First-principles data

## the reaction SiH3CH3* → CH3* + SiH3* on Si-terminated IrSi(011) (axes b < a < c) precovered with 4.4 PF3 per nm², 1.57 nm² cell
harmonic transition-state theory on rev-vdW-DF2 results
remark: this method missed its lab check on clean surfaces' barriers
log10 of the forward rate constant in s⁻¹ (200 °C): -8.8
log10 of the forward rate constant in s⁻¹ (300 °C): -5.5
log10 of the forward rate constant in s⁻¹ (400 °C): -3.2
log10 of the reaction probability per collision from the gas (300 °C, if the layer doesn't block it): -18.5

## splitting of surface-bound SiH3Br into surface-bound SiH2Br and one hydrogen adatom on the silicon/titanium-terminated (131) face of C54 TiSi2 (a-axis shortest, c-axis longest)
harmonic transition-state theory on rev-vdW-DF2 results
remark: this method missed its lab check on barriers; it probably has a faster way to split
log10 of the forward rate constant in s⁻¹ (200 °C): 13.0
log10 of the forward rate constant in s⁻¹ (300 °C): 13.1
log10 of the forward rate constant in s⁻¹ (400 °C): 13.1
log10 of the backward rate constant in s⁻¹ (300 °C, per site at unit coverages): 10.0
log10 of the reaction probability per collision from the gas (300 °C): 0.0

## surface step SiH4* + F* → SiH3* + HF* on the Si-terminated TaSi2(10-12) surface carrying 15.7 preadsorbed F per nm², 1.53 nm² cell
harmonic transition-state theory on optB88-vdW//rev-vdW-DF2 results
remark: the same calculation in rev-vdW-DF2 missed its lab check on clean surfaces' barriers; the surface itself rearranges; the layer rearranges into a lower form than its reference; an adsorbed state may be short-lived; it may split as it lands; the layer rearranges into a higher form than its reference, and a lower one may exist; the layer has a lower arrangement that the search missed; the search may have missed a lower arrangement of the layer; may include a further rebuilding of the surface; a lower path, on which other bonds change too, may exist
log10 of the forward rate constant in s⁻¹ (200 °C, per site at unit coverages): -21.5
log10 of the forward rate constant in s⁻¹ (300 °C, per site at unit coverages): -15.8
log10 of the forward rate constant in s⁻¹ (400 °C, per site at unit coverages): -11.7

## cyclo[C(CHC)CH(O)CHCHCH]* + O* → cyclo[C(CHC)CH(O)CHCCH]* + OH* on Rh(100)
harmonic transition-state theory on optB88-vdW//rev-vdW-DF2 results
remark: the same calculation in rev-vdW-DF2 missed its lab check on barriers
log10 of the forward rate constant in s⁻¹ (200 °C, per site at unit coverages): -1.5
log10 of the forward rate constant in s⁻¹ (300 °C, per site at unit coverages): 0.9
log10 of the forward rate constant in s⁻¹ (400 °C, per site at unit coverages): 2.7
log10 of the backward rate constant in s⁻¹ (300 °C, per site at unit coverages): 5.4

## H loss from SiH3CH3* to give SiH2CH3* and H* on the Si-terminated (110) facet of Mo3Si already carrying 8.9 Si adatoms per nm², 1.35 nm² cell
harmonic transition-state theory on RPBE//rev-vdW-DF2 results
remark: the barrier may be too low, as DFT didn't follow the whole path; the reactant is unbound in this method, so this means little
log10 of the forward rate constant in s⁻¹ (200 °C): 5.7
log10 of the forward rate constant in s⁻¹ (300 °C): 6.7
log10 of the forward rate constant in s⁻¹ (400 °C): 7.5

## reaction AlH3(N(CH3)3)* → AlH3* + N(CH3)3* on Al-terminated Al3Ta(110) precovered with 7.2 Cl per nm², 1.4 nm² cell
harmonic transition-state theory on optB88-vdW//rev-vdW-DF2 results
remark: the same calculation in rev-vdW-DF2 missed its lab check on clean surfaces' barriers; the surface itself rearranges; an adsorbed state may be short-lived; the layer has a lower arrangement that the search missed; may include a further rebuilding of the surface; may be too fast, as any rise to the separated fragments isn't counted; further bonds break past the saddle
log10 of the forward rate constant in s⁻¹ (200 °C): 1.1
log10 of the forward rate constant in s⁻¹ (300 °C): 3.4
log10 of the forward rate constant in s⁻¹ (400 °C): 5.0

## CH3CH(CH3)OH(ads) → CH3CH(CH3)O(ads) + H(ads) on Mo(110) at a N(CH3)2 precoverage of 4.5 nm⁻², 1.12 nm² cell
harmonic transition-state theory on rev-vdW-DF2 results
remark: this method missed its lab check on clean surfaces' barriers; the layer rearranges into a higher form than its reference, and a lower one may exist; may be too fast, as any rise to the separated fragments isn't counted
log10 of the forward rate constant in s⁻¹ (200 °C): 7.9
log10 of the forward rate constant in s⁻¹ (300 °C): 8.4
log10 of the forward rate constant in s⁻¹ (400 °C): 8.7

## the reaction Ni(tmeda)Cl2* → NiCl2* + tmeda* on Ni/Si-terminated NiSi(111) precovered with 3.9 I per nm², 1.54 nm² cell, tmeda: tetramethylethylenediamine
harmonic transition-state theory on rev-vdW-DF2 results
remark: this method missed its lab check on clean surfaces' barriers; the path may rise further; only an estimate, as no saddle converged; may be too fast, as any rise to the separated fragments isn't counted
log10 of the forward rate constant in s⁻¹ (200 °C): 8.5
log10 of the forward rate constant in s⁻¹ (300 °C): 9.1
log10 of the forward rate constant in s⁻¹ (400 °C): 9.5

## the reaction cyclo[C(CH2)CHCHCHCH]* → cyclo[C(CH)CHCHCHCH]* + H* on Hf/N-terminated HfN(100)
harmonic transition-state theory on RPBE//rev-vdW-DF2 results
log10 of the forward rate constant in s⁻¹ (200 °C): -5.5
log10 of the forward rate constant in s⁻¹ (300 °C): -2.3
log10 of the forward rate constant in s⁻¹ (400 °C): -0.1
log10 of the backward rate constant in s⁻¹ (300 °C, per site at unit coverages): 4.1
log10 of the reaction probability per collision from the gas (300 °C): -2.5

## reaction Al(CH2CHCH2)(N(CH3)2)2* → Al(N(CH3)2)2* + CH2CHCH2* on Al-terminated Ni2Al3(10-11)
harmonic transition-state theory on RPBE//rev-vdW-DF2 results
remark: the barrier may be too low, as DFT didn't follow the whole path; the barrier may be far too high, as the path may not begin at the reactant's lowest pose
log10 of the forward rate constant in s⁻¹ (200 °C): 9.4
log10 of the forward rate constant in s⁻¹ (300 °C): 10.2
log10 of the forward rate constant in s⁻¹ (400 °C): 10.8
log10 of the backward rate constant in s⁻¹ (300 °C, per site at unit coverages): 4.5
log10 of the reaction probability per collision from the gas (300 °C): -0.1

## surface reaction SiH3Cl* → SiH3* + Cl* on silicon-terminated tetragonal WSi2(112) precovered with 9.6 CO/nm², 1.24 nm² cell
harmonic transition-state theory on r2SCAN+rVV10//rev-vdW-DF2 results
remark: the same calculation in rev-vdW-DF2 missed its lab check on clean surfaces' barriers; the surface itself rearranges; the layer rearranges into a lower form than its reference; an adsorbed state may be short-lived; the layer has a lower arrangement that the search missed; counts from the reactant's rearranged layer; the top may be too high, as its layer is in a higher form than the reactant's; the search may have missed a lower arrangement of the layer; may include a further rebuilding of the surface; the layer is metastable
log10 of the forward rate constant in s⁻¹ (200 °C): -2.0
log10 of the forward rate constant in s⁻¹ (300 °C): 0.4
log10 of the forward rate constant in s⁻¹ (400 °C): 2.1

## SiCl4(ads) → SiCl3(ads) + Cl(ads) on Si-terminated NiSi2(111), PF3-precovered at 1.7 nm⁻², 1.15 nm² cell
harmonic transition-state theory on rev-vdW-DF2 results
remark: this method missed its lab check on clean surfaces' barriers; only an estimate, as no saddle converged; may be too fast, as any rise to the separated fragments isn't counted
log10 of the forward rate constant in s⁻¹ (200 °C): 7.4
log10 of the forward rate constant in s⁻¹ (300 °C): 8.3
log10 of the forward rate constant in s⁻¹ (400 °C): 8.9